Calculated properties

The (110) surface of Ta2MoN3 (Pmc21) (8.2 Å film) was studied in r2SCAN, where its average nearest-neighbor distance equals 2.007 angstrom, its z_max − z_min of the slab's atomic positions equals 7.532 angstrom and its minimum interatomic distance equals 1.924 angstrom.
Within MACE-MPA-0 (machine-learned potential), Cu2Au (I4/mmm) is found to have a mean atomic volume of 14.1 Å³ per atom.
Within HSE12s, AlAuLa(100) surface (Imm2) (4.6-Å-thick slab) (remark: doubtful: it includes the strain energy of another functional's geometry) is found to have a surface energy of 1.19 J m⁻².
Within MACE-MPA-0 (machine-learned potential), SnCr4S8 (F-43m) is found to have a lowest Γ-point phonon frequency excluding acoustic modes (imaginary reported as negative) of 83.95 cm^-1.
Within r2SCAN+SOC, GaRh2CaSi(100) surface (P4/nmm) (8.2-Å-thick slab) is found to have a surface energy of 1.43 J m⁻².
Within r2SCAN, PdGdSb2(101) surface (P4/nmm) (8.0-Å-thick slab) is found to have a D(E) averaged from about 0.2 eV below to about 0.2 eV above EF of 0.576 states/eV per atom, a DOS spin polarization near EF of -1.67 % and a maximum spin magnetic moment on a single atom of 6.825 Bohr magnetons.
Within HSE06, a S dopant on a N site in CeLi2N2 (P-3m1) (site fraction 1/12) is found to have a calculated maximum bandgap in the neighbourhood of the Fermi energy of 1.806 eV, a calculated energy separation between the highest filled and lowest empty states of 0.000 eV, a total magnetization of the cell of 1 Bohr magnetons and a maximum spin magnetic moment on a single atom of 0.323 Bohr magnetons.
Within r2SCAN+D3(BJ)-ATM, a neutral Sr vacancy (16-fold site) in Sr2Pd5P2 (P4/mmm) (36-atom cell, from the pure elements) (remark: doubtful) is found to have an E_form of 3.78 eV.
Within HISS, a (10-10)-oriented film of AlAu5 (~13 Å thick ({11-20} of the parent hexagonal lattice), outermost Au replaced by Cu) is found to have a D(E) averaged from about 0.2 eV below to about 0.2 eV above EF of 0.300 states/eV per atom.
Within MS-B86bl, the (110) surface of HfZrTi2N4 (P4mm) (6.6 Å film) is found to have a D(E) averaged from about 0.2 eV below to about 0.2 eV above EF of 0.341 states/eV per atom.
Within PBEsol, Al3Sc9O2 (P-3m1) is found to have a D(E) averaged from about 0.4 eV below to about 0.4 eV above EF of 0.842 states/eV per atom.
Within PBEsol, CuBaGe3 (I4mm) is found to have a D(E) averaged from about 0.2 eV below to about 0.2 eV above EF of 0.216 states/eV per atom.